Simulation summary

A surface Hf atom (bonded to 6 O, and to N of the adsorbate; 1.2 Å below the adsorbate-free surface's top heavy atom) beside reacted SiMe3(NHSiMe3) (split into C3H9Si (on O) and C3H10NSi (on Hf)) on bare monoclinic HfO2(-111) (coverage 0.76 per nm²) was studied in HSE06 ΔSCF on r2SCAN+rVV10 geometries (remark: its lab check passed, but had no case like this; its calibration, in a metal, may not carry over; other products may be lower; less sure for a transition metal in a compound), where its core-level Hf 4f7/2 binding energy (from the vacuum level of the adsorbate-free surface, calibrated to one measured line) equals 21.21 eV.